Computed values

Crystal	Space group	Functional	Lowest optical phonon at the zone centre (negative if imaginary) [cm⁻¹]	Resistivity from phonons at 300 K (in the basal plane) [μΩ cm]	Resistivity from phonons at 300 K (along c) [μΩ cm]	Electron-phonon coupling constant λ	Electrons' mean free path at 300 K [nm]
Ti4CN3	I4/mmm	PBEsol	202.2	12.22	27.94	0.513	6.236